[r²SCAN+rVV10] Pbca Hf0.5Zr0.5O2 with 3.12% Ca cation-site substitution, 1.56% compensating O-site vacancies and 1.56% uncompensated O-site vacancies, zero pressure, one Zr16Hf15CaO62 SQS: ECN of Ca = 6.0, mean bond length of calcium atoms = 2.316 Å, ECN of Hf = 6.6, mean bond length of hafnium atoms = 2.125 Å, ECN of Zr = 6.5, mean bond length of zirconium atoms = 2.144 Å
[r2SCAN meta-GGA] HfZrO4 (space group Pc), Fe on Hf's site, an ordered alloy, in its lowest form at each charge (remark: not checked against measurements): defect relaxation volume in charge state -1 at EF = E_VBM = -0.7 Å^3, relaxation volume of the defect with charge -1, electron chemical potential at the CBM = -2.8 Å^3
[RPBE//rev-vdW-DF2] Me-amd transfer from adsorbed Al(CH3CH(CH2)CH3)2(Me-amd) to the Al/Co-terminated CoAl(110) surface (leaving adsorbed Al(CH3CH(CH2)CH3)2), Me-amd: N,N'-dimethylacetamidinate (remark: the program warned about an electronic state; the reactant is unbound in this method, so this means little): forward activation barrier from the adsorbed reactant = 0.10 eV
[r²SCAN+rVV10] Gd+Ta co-substituted ZrO2 with the tetragonal P42/nmc structure (cation-site fractions: 12.5% Gd, 12.5% Ta), zero pressure, one Zr24Gd4Ta4O64 SQS: ECN of Gd = 7.8, mean bond length of gadolinium atoms = 2.345 Å, ECN of Zr = 6.7, mean bond length of zirconium atoms = 2.156 Å, ECN of Ta = 4.8, mean bond length of tantalum atoms = 1.946 Å
[r²SCAN with half a core hole] amorphous In-Ga-Zn-O (In:Ga:Zn = 3:1:2), O atom (neighbours Zn at 1.96 Å (which has 4 O), Zn at 1.97 Å (4 O), Zn at 1.98 Å (4 O), Zn at 2.01 Å (4 O)), quench 3, defect-free, rearranged to lower energy, 1 eV broadening, energies calibrated to expt. ZnO peak (remark: such values missed their lab check; a learned potential made the glass): O K-edge onset energy (σ = 0.25 Mb) = 532.24 eV, center of mass of the O K-edge XAS spectrum between 528 and 548 eV = 538.71 eV, E_peak (O K-edge XAS, peak 1 of 2) = 536.4 eV, O K-edge XAS peak position (peak 2 of 2) = 541.0 eV
[r2SCAN meta-GGA] Σ85 (760)[001] symmetric tilt grain boundary in fcc Rh (remark: not checked against measurements; a lower structure may exist; may depend on the cell's size): work of separation relative to the crystal's relaxed free surfaces = 4.29 J/m²
[r²SCAN on r²SCAN+rVV10 geometries] pristine Mo(110), O atom (in C5MoO5; bonded to C, and to 2 Mo of the surface) of the adsorbed product of the step Mo(CO)6 → Mo(CO)5* + CO*, adsorbed at an areal density of 0.89/nm² (remark: the product may have lower forms): initial-state Bader charge of O (no core hole) = -1.14 e, QTAIM charge of O in the presence of the core hole, including the hole's charge = -0.76 e, adsorbate Bader electron gain in the core-hole state (overstates charge transfer) = 0.82
[a mean-field microkinetic model on rev-vdW-DF2 (worse than guessing on published processes)] Co growth on Co(0001) by thermal ALD, half-cycle A: Co(CO)3(NO), half-cycle B: HCOOH, doses: 10 Pa for 2 s then 100 Pa for 10 s, with 5 s purges (remark: this model missed its lab check; may miss an oxide, with no Hubbard U; the model has no sink for the precursor's carbon, so any that stays limits growth; unlimited, CVD-like growth from an endless supply of gas, with solid CoN (which is unstable to its elements at 300 °C, and so stands for an impure film) favoured): net growth per cycle (GPC) of Co at 300 °C = 43 atoms/nm², net growth per cycle (GPC) of Co at 400 °C = 1900 atoms/nm²
[HSE06 ΔSCF on r²SCAN+rVV10 geometries] Si0.5Ge0.5(100)-(2×1) with the dangling bond of every dimer atom saturated by one H, surface Si atom (bonded to H and 2 Ge, and to Cl of the adsorbate; 0.8 Å above the adsorbate-free surface's top heavy atom) beside reacted ClF3 (split into Cl (on Si) and 3 × F (on Si)), adsorbed at an areal density of 0.82/nm² (remark: one random arrangement of the alloy; other products may be lower): Si 2p3/2 core-level binding energy (CLBE, from the surface's pre-adsorption vacuum level, aligned to one measured peak) = 105.04 eV, Si 2p3/2 binding energy shift relative to the substrate peak = 1.04 eV
[optB88-vdW//rev-vdW-DF2] reaction Ni(iPr-dad)2(g) + SiCl4(g) + 2 H2(g) → NiSi(s) + 2 CH3C(CH2)NH2(g) + 2 CH2CNH(g) + 3 C2H4(g) + 4 HCl(g), iPr-dad: 1,4-diisopropyl-1,4-diazabutadiene (remark: this method missed its lab check, putting depositions too far uphill): ZPE-uncorrected reaction energy (electronic energies only) = 8.66 eV, thermodynamic driving force as ΔG of reaction at 200 °C, each gas at 1 bar = 2.12 eV, thermodynamic driving force as ΔG of reaction at 300 °C, each gas at 1 bar = 0.87 eV, thermodynamic driving force as ΔG of reaction at 400 °C, each gas at 1 bar = -0.37 eV
[RPBE] one adsorbed Au atom on an Ru(0001) substrate (remark: the same calculation in r2SCAN+rVV10 missed its lab check on barriers): activation energy for adatom hopping along the easiest direction = 0.089 eV
[DFT (PBEsol)] TiSi2 (space group Fddd), C54 structure, axes b < a < c, in biaxial tension in (010), equal strains in the plane, free along its normal (remark: past the first instability in r2SCAN): in-plane Cauchy stress (σ1 + σ2)/2 under 10% biaxial strain = 22.2 GPa, in-plane Cauchy stress (σ1 + σ2)/2 under 12% biaxial strain = 23.1 GPa, in-plane Cauchy stress (σ1 + σ2)/2 under 14% biaxial strain = 23.5 GPa, in-plane Cauchy stress (σ1 + σ2)/2 under 16% biaxial strain = 23.6 GPa, in-plane Cauchy stress (σ1 + σ2)/2 under 18% biaxial strain = 23.1 GPa, in-plane Cauchy stress (σ1 + σ2)/2 under 20% biaxial strain = 22.6 GPa
[HSE06 on r²SCAN geometries] amorphous In-Ga-Zn-O (In:Ga:Zn = 4:1:1), O atom (bonded to 3 In; 2.81 Å from the defect) at an O vacancy (charge 0; the missing O was bonded to 3 In; nearest metals In at 1.5 Å, In at 1.9 Å, In at 2.9 Å, In at 3.5 Å and In at 3.7 Å) (remark: such values missed their lab check; a learned potential made the glass; the structure isn't a minimum in HSE06): nuclear quadrupole coupling constant C_Q of ¹⁷O = 6.08 MHz
[a mean-field microkinetic model on r²SCAN+rVV10//rev-vdW-DF2 (worse than guessing on published processes)] thermal ALD of WSi2 on Si-terminated tetragonal WSi2(112) from WCl5, then SiH4, then H2, doses: 10 Pa for 2 s then 100 Pa for 10 s then 100 Pa for 10 s, with 5 s purges (remark: this model missed its lab check; some by-products' volatility is assumed; saturation is unsure, as dense layers rebuild the surface; self-limited growth; the amount may depend on the film's assumed reach): net growth per cycle (GPC) of Si at 400 °C = 2.3 atoms/nm², net growth per cycle (GPC) of W at 400 °C = 1.1 atoms/nm²
[r2SCAN meta-GGA] antifluorite dirhodium phosphide (remark: not checked against measurements): AFS (sum of spin-up and spin-down) = 31.9 Å⁻², average Fermi velocity = 9.20 ×10⁵ m/s, Fermi-level DOS per atom = 0.303 states/(eV atom)
[HSE06 on r²SCAN geometries] interstitial Mo in organosilicate glass (SiCOH) with a methyl-to-Si ratio of 1, total charge +1, sample mean over the set of cells (remark: not checked against measurements; the glass is a bond-switching model; a saddle is unconfirmed): diffusion barrier for 10 Å of travel starting at the global-minimum site = 1.29 eV
[RPBE] substitutional Ta on the Mo site at the (112)[1-10] symmetric tilt grain boundary of C11b MoSi2, solute coverage of 1.22 nm⁻² (remark: not checked against measurements): lowest segregation energy relative to the same kind of site in bulk MoSi2 (negative if bound) = -0.68 eV
[r²SCAN on r²SCAN+rVV10 geometries] freestanding (100) film of orthorhombic TiO2 (brookite, space group Pbca) with a thickness of 6 cation layers, H2O adsorbed on both surfaces at 1 per 28 Å² each, indexed to lattice parameters 9.2, 5.4 and 5.1 Å (remark: not checked against measurements; sensitive to the arrangement of H): magnitude of the vacuum potential step across the slab = 0.00 eV
[transition-state theory on PBE0-D3(BJ) with Lindemann falloff] gas-phase reaction CH2NH → HCN + H2 (remark: the same calculation in ωB97M-V missed its lab check on main-group rates): log10 of the rate constant in s⁻¹ at 300 °C in 100 Pa of N2 = -23.3
[r2SCAN meta-GGA] a-InGaZnO4 model prepared by cooling at 270 K/ps, O atom (bonded to 2 In, 1 Ga and 1 Zn; 3.96 Å from the defect) at an O vacancy (charge +2; the missing O was bonded to 2 In and 1 Ga; nearest metals Ga at 2.1 Å, In at 2.4 Å, In at 2.8 Å, Ga at 3.5 Å and In at 3.8 Å) (remark: such values missed their lab check; a learned potential made the glass; includes a lasting rearrangement of the glass): nuclear quadrupole coupling constant C_Q of ¹⁷O = 1.05 MHz, electric-field-gradient (EFG) asymmetry η = 0.81
[ωB97M-V/SMD//B3LYP-D4] aqueous cleavage of the Si-Si bond of SiH3-SiH3 (a cluster model of silicon) by two HF, with 3 extra waters treated explicitly, 1 mol L⁻¹ preassembled etchant, direct pathway involving no adduct (remark: this method missed its lab check): G(reactant complex) − G(separated reactants) at 25 °C = 27.8 kJ/mol, Gibbs energy at 25 °C of the activated complex (forming Si···F, breaking Si···Si, transfer of 5 H) minus that of the isolated reactants = 118.2 kJ/mol, G(product complex) − G(separated reactants) at 25 °C = -62.0 kJ/mol
[r²SCAN on HSE06 geometries] tetragonal STO, (v_Sr–H_i) defect complex, charge 0, spin 1/2, about C1 symmetry, nucleus: O with 2 Ti at 1.88 to 1.98 Å and 3 Sr at 2.61 to 2.78 Å, 2.77 Å from the atom with the most spin (remark: this charge is never the stable one; some of the distortion may be the host's own; in a test radical the isotropic part was over 25% off the all-electron value): isotropic ¹⁷O hyperfine constant A_iso = -7.34 MHz, ¹⁷O dipolar hyperfine coupling T (A∥ = a_iso + 2T) = -7.54 MHz
[r2SCAN meta-GGA] carbon (C) (space group Fd-3m), uniaxial tension along [111] superimposed on a constant hydrostatic tensile stress of 2 GPa, other stress components relaxed, stress and strain relative to the hydrostatic state: stiffness of the softest long-wavelength acoustic mode at a tensile strain of 12.5% = 20.8 GPa
[PBE0-D3(BJ)/SMD//B3LYP-D4 with 12 explicit outer waters] solution equilibrium [Sc(H2O)7]^3+ + C2H4NO2^- <=> [Sc(C2H5NO2)(OH)(H2O)4]^2+ + 2 H2O with water as the solvent, ligand, in any protonation state: glycinate (remark: the same calculation in ωB97M-V/SMD missed its lab check; the method's mean absolute error on like measurements is 2.2 log units): log10 of the association constant at 25 °C = 8.6
[LAK on r²SCAN geometries] Mo-substituted SnO2 (P42/mnm, 2.08% of the Sn sublattice, dopant concentration 5.7×10²⁰ cm⁻³), periodically repeated neutral dopants, lattice constants fixed at the undoped r2SCAN values, no SOC (remark: not checked against measurements): calculated mean energy of the lowest majority-spin impurity band in the gap (above the valence band edge) = 1.25 eV, calculated bottom of the lowest majority-spin impurity band in the gap (above the valence band edge) = 1.25 eV, calculated top of the lowest majority-spin impurity band in the gap (above the valence band edge) = 1.26 eV, filling of the lowest majority-spin dopant-induced band inside the gap = 100 %, share on Mo of the lowest majority-spin impurity band in the gap = 76 %, share on Mo's neighbors of the lowest majority-spin impurity band in the gap = 9 %
[PBE0-D4//rev-vdW-DF2] sublimation Mn2(C4H14NSi2)4(s) → Mn2(C4H14NSi2)4(g) (C4H14NSi2 has SMILES C[SiH](C)[N-][SiH](C)C), P-1 molecular crystal with 1 formula unit in the primitive unit cell (remark: the same calculation in rev-vdW-DF2 missed its lab check on differences between like compounds; the crystal's bond lengths may be wrong, to judge by measurements): electronic energy change on sublimation (no vibrational terms) = 152.0 kJ/mol, latent heat of sublimation at 298 K, estimated by subtracting 2RT from the static energy = 147.0 kJ/mol, DFT-D4 dispersion term in the electronic sublimation energy = 179.0 kJ/mol
[RPBE ΔSCF on r²SCAN+rVV10 geometries] bare RuAl(110), Cl atom (bonded to 2 Ru and Al of the surface) of reacted SiMe3Cl (split into C2H6Si (on Ru), CH3 (on Ru) and Cl (on Al and Ru)), coverage 1.00 per nm² (remark: not checked against measurements; other products may be lower): core-level Cl 2p3/2 binding-energy shift (relative to Cl bonded to Si in gaseous SiMe3Cl, after adding the adsorbate-free surface's work function) = -1.79 eV
[HSE06-D3(BJ)//r²SCAN+rVV10 with a ωB97M-V cluster correction] (111) surface of silicon with one H atop every top-layer Si atom, etch step (*Si)SiH2Cl + H(g) → *Si• + SiH3Cl(g) (H• breaking the last Si-Si back bond), A = 1.15 nm² per surface cell (remark: not checked against measurements): energy of adsorption before the reaction step (negative if bound) = 0.04 eV, E_rxn, isolated reactants to isolated products = -0.86 eV, reaction energy before product desorption, relative to the separated reactants = -1.19 eV, energy to desorb the gaseous product = 0.33 eV
[r²SCAN + a Boltzmann size-effect model] B1 Ni4 Y1 (space group P6/mmm), (10-10) single crystal, transport along [-12-10], fully diffuse surface scattering (p = 0) (remark: not checked against measurements; its bulk resistivity comes from a calculation that missed its lab check): thin-film resistivity at 295 K and 5 nm thickness = 48.6 micro-ohm cm, thin-film resistivity at 295 K and 10 nm thickness = 39.0 micro-ohm cm, thin-film resistivity at 295 K and 20 nm thickness = 33.8 micro-ohm cm
[transition-state theory on r²SCAN+rVV10] non-crystalline HfO2 with 6.7 surface OH groups per square nanometer, reaction O-H* + HfCp(OMe)3 → O-Hf(OMe)3* + CpH (HfCp(OMe)3 = (cyclopentadienyl)trimethoxohafnium) at a full inhibitor layer of bis(dimethylamino)dimethylsilane (bound by SiMe2(NMe2)2 + H* → SiC4H12N* + C2H7N; 1.7 per nm²), less one molecule per cell,, 1.19 nm² supercell, gas pressure 10 Pa (remark: not checked against measurements; a higher saddle may lie on the way; one patch of a glass that a learned potential made; with estimated vibrations): lg(A/s⁻¹) for the forward reaction of the adsorbed reactant, T = 250 °C = 13.1, common logarithm of the forward reaction rate coefficient (per second, from the adsorbed state) at 250 °C = 0.3
[HSE06 (relaxed in HSE06)] oxygen interstitial (O_i) in a-In-Ga-Zn-O with In:Ga:Zn = 3:1:1, at a site where it rests at charge 0 as a peroxide ion, with O bonded to Zn at 2.00 Å, In at 2.19 Å, In at 2.21 Å, and O bonded to In at 2.33 Å, In at 2.42 Å, Zn at 2.50 Å, In at 2.55 Å, Fermi level at the conduction band minimum, against ½O2 (remark: a learned potential made the glass; not checked against measurements, and a related check on crystals missed; one site in one model): formation energy at charge 0 = 1.02 eV, formation energy at charge -1 = 0.42 eV, formation energy at charge -2 = -0.48 eV
[r²SCAN+rVV10] non-crystalline SiO2 with 4.1 surface OH per nm², reaction O-H* + SiHCl3 → O-SiHCl2* + HCl (first ligand exchange), lateral cell area of 1.45 nm² (remark: one patch of a glass that a learned potential made): R(H-Cl) in the transition-state geometry, new bond = 2.55 Å, R(Si-O) in the transition-state geometry, new bond = 1.87 Å, R(H-O) in the transition-state geometry, new bond = 1.41 Å, transition-state interatomic distance of the O–H bond broken in the reaction, smaller of two values = 0.98 Å, transition-state interatomic distance of the O–H bond broken in the reaction, larger of two values = 1.05 Å, R(Si-Cl) in the transition-state geometry, bond broken = 2.29 Å